Relaxed structures from a DFT study of an adlayer of MeCp on Rh(100)

They can include metastable forms and reference structures, such as a clean host or a free molecule. Learned potentials proposed many of the starting structures, and made any amorphous part.

A slab (C24H28Rh80), relaxed in rev-vdW-DF2 with the first 48 atoms held:
132
Lattice="10.7803 0 0 0 10.7803 0 0 0 27.5" pbc="T T F"
Rh 0 0 6
Rh 2.695 0 6
Rh 5.39 0 6
Rh 8.085 0 6
Rh 0 2.695 6
Rh 2.695 2.695 6
Rh 5.39 2.695 6
Rh 8.085 2.695 6
Rh 0 5.39 6
Rh 2.695 5.39 6
Rh 5.39 5.39 6
Rh 8.085 5.39 6
Rh 0 8.085 6
Rh 2.695 8.085 6
Rh 5.39 8.085 6
Rh 8.085 8.085 6
Rh 1.347 1.347 7.906
Rh 4.043 1.347 7.906
Rh 6.738 1.347 7.906
Rh 9.433 1.347 7.906
Rh 1.347 4.043 7.906
Rh 4.043 4.043 7.906
Rh 6.738 4.043 7.906
Rh 9.433 4.043 7.906
Rh 1.347 6.738 7.906
Rh 4.043 6.738 7.906
Rh 6.738 6.738 7.906
Rh 9.433 6.738 7.906
Rh 1.347 9.433 7.906
Rh 4.043 9.433 7.906
Rh 6.738 9.433 7.906
Rh 9.433 9.433 7.906
Rh 0 0 9.811
Rh 2.695 0 9.811
Rh 5.39 0 9.811
Rh 8.085 0 9.811
Rh 0 2.695 9.811
Rh 2.695 2.695 9.811
Rh 5.39 2.695 9.811
Rh 8.085 2.695 9.811
Rh 0 5.39 9.811
Rh 2.695 5.39 9.811
Rh 5.39 5.39 9.811
Rh 8.085 5.39 9.811
Rh 0 8.085 9.811
Rh 2.695 8.085 9.811
Rh 5.39 8.085 9.811
Rh 8.085 8.085 9.811
Rh 1.345 1.336 11.729
Rh 4.057 1.343 11.742
Rh 9.414 1.338 11.743
Rh 6.729 4.035 11.717
Rh 9.437 4.047 11.717
Rh 1.363 4.063 11.71
Rh 1.341 6.739 11.748
Rh 6.725 6.728 11.73
Rh 9.443 6.734 11.723
Rh 1.328 9.447 11.737
Rh 4.043 9.444 11.713
Rh 6.721 9.441 11.739
Rh 9.435 9.438 11.716
Rh 6.712 1.324 11.761
Rh 4.052 4.058 11.757
Rh 4.034 6.708 11.762
Rh 0.031 2.704 13.522
Rh 2.688 2.7 13.537
Rh 8.085 5.375 13.544
Rh 2.704 8.12 13.525
Rh 8.08 8.081 13.534
Rh 2.696 0.001 13.571
Rh 5.411 2.728 13.589
Rh 8.121 2.683 13.623
Rh 0.019 5.359 13.585
Rh 0.002 8.068 13.638
Rh 5.367 8.095 13.561
Rh 8.086 10.733 13.593
Rh 10.732 0.009 13.672
Rh 5.442 5.395 13.683
Rh 5.366 0.052 13.799
Rh 2.693 5.433 13.775
C 2.037 2.95 15.511
C 0.593 3.221 15.474
C 5.849 3.426 15.544
C 7.692 4.931 15.547
C 4.591 8.401 15.504
C 8.39 8.576 15.548
C 3.171 8.766 15.465
C 8.564 10.047 15.543
C 7.085 2.656 15.602
C 8.193 3.558 15.62
C 0.403 4.684 15.563
C 6.203 4.873 15.642
C 9.72 7.981 15.597
C 10.701 9.033 15.613
C 3.076 10.233 15.573
C 2.709 4.237 15.651
C 5.346 9.634 15.675
C 10.019 10.336 15.663
C 1.728 5.28 15.808
C 4.437 10.739 15.838
H 7.129 1.629 15.951
H 2.405 2.054 16.012
H 10.724 2.559 16.039
H 9.892 6.978 15.978
H 4.895 7.477 15.985
H 2.461 8.145 16
H 4.986 3.068 16.099
H 9.147 3.315 16.069
H 3.69 4.322 16.096
H 10.338 5.061 16.149
H 8.199 5.715 16.124
H 7.556 8.097 16.071
H 0.889 8.931 16.09
H 2.241 10.671 16.132
H 6.316 9.639 16.158
H 7.906 10.655 16.177
C 10.369 0.431 16.848
H 0.629 0.783 16.856
H 9.696 1.298 16.917
C 5.719 5.578 16.902
H 1.117 7.058 16.922
C 4.623 0.87 17.024
H 3.986 1.762 17.008
H 4.634 5.716 16.968
C 1.839 6.232 16.969
H 6.202 6.559 17.024
H 2.847 6.639 17.109
H 5.663 1.181 17.179
H 6.024 4.968 17.775
H 10.215 10.62 17.771
H 4.323 0.292 17.919
H 1.595 5.657 17.883

A slab (C30H35Rh80), relaxed in rev-vdW-DF2 with the first 48 atoms held:
145
Lattice="10.7803 0 0 0 10.7803 0 0 0 27.5" pbc="T T F"
Rh 0 0 6
Rh 2.695 0 6
Rh 5.39 0 6
Rh 8.085 0 6
Rh 0 2.695 6
Rh 2.695 2.695 6
Rh 5.39 2.695 6
Rh 8.085 2.695 6
Rh 0 5.39 6
Rh 2.695 5.39 6
Rh 5.39 5.39 6
Rh 8.085 5.39 6
Rh 0 8.085 6
Rh 2.695 8.085 6
Rh 5.39 8.085 6
Rh 8.085 8.085 6
Rh 1.347 1.347 7.906
Rh 4.043 1.347 7.906
Rh 6.738 1.347 7.906
Rh 9.433 1.347 7.906
Rh 1.347 4.043 7.906
Rh 4.043 4.043 7.906
Rh 6.738 4.043 7.906
Rh 9.433 4.043 7.906
Rh 1.347 6.738 7.906
Rh 4.043 6.738 7.906
Rh 6.738 6.738 7.906
Rh 9.433 6.738 7.906
Rh 1.347 9.433 7.906
Rh 4.043 9.433 7.906
Rh 6.738 9.433 7.906
Rh 9.433 9.433 7.906
Rh 0 0 9.811
Rh 2.695 0 9.811
Rh 5.39 0 9.811
Rh 8.085 0 9.811
Rh 0 2.695 9.811
Rh 2.695 2.695 9.811
Rh 5.39 2.695 9.811
Rh 8.085 2.695 9.811
Rh 0 5.39 9.811
Rh 2.695 5.39 9.811
Rh 5.39 5.39 9.811
Rh 8.085 5.39 9.811
Rh 0 8.085 9.811
Rh 2.695 8.085 9.811
Rh 5.39 8.085 9.811
Rh 8.085 8.085 9.811
Rh 6.739 1.339 11.748
Rh 9.444 1.336 11.728
Rh 1.364 1.362 11.736
Rh 1.353 4.042 11.738
Rh 4.033 4.042 11.71
Rh 6.747 4.038 11.705
Rh 9.451 4.047 11.71
Rh 1.348 6.734 11.744
Rh 9.429 6.737 11.734
Rh 4.035 6.76 11.74
Rh 6.735 6.753 11.726
Rh 1.353 9.435 11.71
Rh 9.409 9.424 11.73
Rh 4.05 1.34 11.759
Rh 4.052 9.429 11.768
Rh 6.718 9.436 11.758
Rh 5.411 5.379 13.526
Rh 10.776 8.101 13.541
Rh 8.08 10.775 13.537
Rh 10.755 0.012 13.609
Rh 0.023 2.714 13.575
Rh 5.385 2.713 13.556
Rh 8.084 2.706 13.581
Rh 2.679 5.402 13.585
Rh 8.113 5.379 13.551
Rh 5.394 8.034 13.639
Rh 8.083 8.061 13.645
Rh 2.676 10.772 13.576
Rh 2.727 2.691 13.679
Rh 10.776 5.405 13.66
Rh 2.644 8.126 13.656
Rh 5.401 10.742 13.692
H 4.792 0.903 15.509
C 4.896 3.268 15.547
C 10.59 3.472 15.546
C 2.9 4.534 15.544
C 5.245 4.682 15.508
C 8.714 4.921 15.521
C 4.018 5.445 15.48
C 0.458 8.581 15.522
H 5.307 8.585 15.531
H 7.632 9.581 15.536
C 0.886 0.104 15.618
H 7.409 1.418 15.62
C 9.392 2.663 15.551
C 8.241 3.539 15.565
C 1.935 8.745 15.606
C 10.625 9.905 15.608
C 2.18 10.213 15.55
C 3.415 3.159 15.685
C 10.195 4.896 15.668
C 7.55 8.496 15.73
H 3.964 6.484 15.765
C 6.193 7.951 15.812
H 9.378 1.632 15.891
C 5.556 0.244 15.962
H 0.772 1.114 15.995
H 1.967 4.81 16.02
H 6.147 5.071 15.977
H 0.012 7.729 16.029
H 9.616 10.076 15.98
H 0.711 3.138 16.055
H 7.317 3.279 16.072
H 8.172 5.7 16.068
H 3.017 10.625 16.109
H 5.505 2.599 16.163
C 6.864 0.783 16.303
H 2.256 6.959 16.798
C 2.545 8.014 16.784
H 3.637 8.075 16.819
C 2.989 2.43 16.95
C 8.243 7.993 16.886
C 10.637 5.527 16.98
C 6.137 7.14 16.959
H 3.481 1.459 17.068
H 1.907 2.292 17.066
H 0.937 5.652 17.109
C 5.154 10.283 17.145
H 10.151 6.489 17.159
H 9.243 8.284 17.198
H 4.201 9.802 17.316
H 5.26 6.644 17.37
C 7.232 0.383 17.58
C 7.388 7.183 17.628
H 2.162 8.47 17.72
H 3.32 3.048 17.808
H 10.299 4.853 17.792
H 8.952 1.625 18.037
C 6.147 10.377 18.097
H 9.241 10.66 18.217
C 8.485 0.677 18.343
H 7.769 5.402 18.791
C 7.694 6.496 18.921
H 6.111 9.947 19.099
H 8.645 6.846 19.347
H 8.273 0.739 19.421
H 6.901 6.675 19.664

A slab (C30H35Rh80), relaxed in rev-vdW-DF2 with the first 48 atoms held:
145
Lattice="10.7803 0 0 0 10.7803 0 0 0 27.5" pbc="T T F"
Rh 0 0 6
Rh 2.695 0 6
Rh 5.39 0 6
Rh 8.085 0 6
Rh 0 2.695 6
Rh 2.695 2.695 6
Rh 5.39 2.695 6
Rh 8.085 2.695 6
Rh 0 5.39 6
Rh 2.695 5.39 6
Rh 5.39 5.39 6
Rh 8.085 5.39 6
Rh 0 8.085 6
Rh 2.695 8.085 6
Rh 5.39 8.085 6
Rh 8.085 8.085 6
Rh 1.347 1.347 7.906
Rh 4.043 1.347 7.906
Rh 6.738 1.347 7.906
Rh 9.433 1.347 7.906
Rh 1.347 4.043 7.906
Rh 4.043 4.043 7.906
Rh 6.738 4.043 7.906
Rh 9.433 4.043 7.906
Rh 1.347 6.738 7.906
Rh 4.043 6.738 7.906
Rh 6.738 6.738 7.906
Rh 9.433 6.738 7.906
Rh 1.347 9.433 7.906
Rh 4.043 9.433 7.906
Rh 6.738 9.433 7.906
Rh 9.433 9.433 7.906
Rh 0 0 9.811
Rh 2.695 0 9.811
Rh 5.39 0 9.811
Rh 8.085 0 9.811
Rh 0 2.695 9.811
Rh 2.695 2.695 9.811
Rh 5.39 2.695 9.811
Rh 8.085 2.695 9.811
Rh 0 5.39 9.811
Rh 2.695 5.39 9.811
Rh 5.39 5.39 9.811
Rh 8.085 5.39 9.811
Rh 0 8.085 9.811
Rh 2.695 8.085 9.811
Rh 5.39 8.085 9.811
Rh 8.085 8.085 9.811
Rh 1.345 1.348 11.709
Rh 4.047 1.339 11.741
Rh 6.733 1.334 11.733
Rh 9.419 1.343 11.729
Rh 6.734 4.046 11.706
Rh 1.354 4.069 11.748
Rh 9.463 4.054 11.725
Rh 6.731 6.733 11.717
Rh 9.46 6.747 11.73
Rh 1.345 9.425 11.743
Rh 4.034 9.438 11.735
Rh 6.736 9.442 11.706
Rh 9.433 9.44 11.733
Rh 4.043 4.058 11.759
Rh 1.365 6.731 11.762
Rh 4.049 6.722 11.765
Rh 8.074 5.39 13.527
Rh 8.073 8.104 13.541
Rh 2.68 0.012 13.643
Rh 5.392 0.005 13.608
Rh 0.011 2.718 13.583
Rh 2.69 2.671 13.554
Rh 5.408 2.716 13.575
Rh 8.098 2.681 13.559
Rh 10.745 5.418 13.64
Rh 2.694 8.094 13.552
Rh 5.394 8.072 13.561
Rh 10.746 8.112 13.634
Rh 0.006 10.778 13.567
Rh 2.682 5.386 13.684
Rh 5.429 5.372 13.707
Rh 8.079 10.76 13.664
H 0.954 5.594 15.45
C 0.704 0.308 15.532
C 2.245 2.112 15.533
C 7.251 2.705 15.548
C 8.231 3.75 15.517
H 3.818 4.74 15.483
C 7.547 5.033 15.511
H 1.344 8.057 15.539
C 6.291 8.18 15.526
C 7.654 8.693 15.515
C 2.146 0.63 15.624
C 10.735 1.549 15.557
C 0.878 2.65 15.568
C 5.915 3.292 15.557
H 3.977 7.372 15.573
C 5.379 9.293 15.56
C 6.139 10.522 15.6
C 6.108 4.764 15.734
C 0.074 6.236 15.72
C 7.582 10.172 15.688
H 9.263 3.633 15.826
C 0.337 7.674 15.794
H 9.71 1.609 15.903
H 7.451 1.71 15.9
C 3.044 5.38 15.941
H 6.046 7.2 15.914
H 4.355 9.227 15.901
H 0.65 3.622 15.999
H 7.992 5.887 16.03
H 8.448 8.162 16.049
H 0.341 10.194 16.029
H 5.757 0.614 16.137
H 3.041 2.597 16.106
H 5.127 2.817 16.159
C 3.375 6.765 16.24
C 2.829 0.013 16.824
H 2.715 9.702 16.84
H 3.891 0.275 16.897
C 10.082 5.906 16.864
H 9.372 10.508 16.905
C 10.5 8.131 16.995
C 8.29 10.632 16.957
C 2.404 4.889 17.152
H 9.774 4.91 17.175
C 5.734 5.186 17.16
H 8.079 0.887 17.257
H 2.1 3.87 17.369
H 5.831 6.258 17.37
H 10.602 9.115 17.445
H 4.737 4.861 17.475
C 2.916 7.085 17.501
C 9.857 7.06 17.635
H 2.335 0.402 17.737
H 6.467 4.671 17.814
H 7.927 9.995 17.786
H 3.011 8.044 18.01
C 2.335 5.911 18.083
H 7.993 7.281 18.698
C 9.068 7.129 18.905
C 1.812 5.809 19.479
H 9.153 6.198 19.485
H 9.398 7.964 19.542
H 1.356 4.826 19.666
H 1.05 6.581 19.673
H 2.614 5.958 20.222
